Calculated properties

[DFT (r2SCAN)] Zr diffusion in bulk hcp Ru (remark: this method missed its lab check): E_m(Zr_Ru–V_Ru) = 2.35 eV
[DD-PBE0 on HSE06 geometries] theta-Al2O3 (C2/m), complex formed by a Si-on-Al substitution and a Si-on-Al substitution, charge state +1, total spin 1/2, on two Al sites coordinated by 4 and 4 O atoms at average distances of 1.77 and 1.77 Å respectively, approximate point group Cs (remark: this charge is never the stable one): total aluminum spin population = 0.04 electrons, total oxygen spin population = 0.41 electrons, total silicon spin population = 0.54 electrons